Computed values

## Bi2Cd3OF10 (Pm)
r2SCAN results
electronic permittivity by r2SCAN: 3.23